α-cristobalite SiO2(101) with 4.9 single silanols per nm², reaction O-H* + RuCpEt(CO)2 → O-Ru(C5H5)(CO)2* + C2H6 (first ligand exchange), 1.63 nm² cell by ωB97M-V//r2SCAN+rVV10 (remark: r2SCAN+rVV10 missed its lab check on barriers) => activation barrier from the adsorbed state 1.30 eV, transition-state energy relative to the separated reactants 0.56 eV, reverse reaction barrier relative to the adsorbed product state 1.62 eV, overall barrier height, largest energy difference between any state and a later, higher one, counting desorption 1.30 eV
Si(111) with a monolayer of hydrogen (one H bound to each top Si), reaction Si-H* + MgCp2 → Si-Mg(C5H5)* + CpH (ligand exchange on a hydrogen-ended surface), computational cell spanning 1.15 nm^2 by HSE06-D3(BJ)//r2SCAN+rVV10 (remark: not checked against measurements) => E$_a$ (from the adsorbed state) 1.48 eV, transition-state energy relative to the separated reactants 0.99 eV, reverse barrier height measured from the adsorbed product state 1.02 eV, largest energy rise from any state to any later state along the reaction coordinate, including product desorption 1.48 eV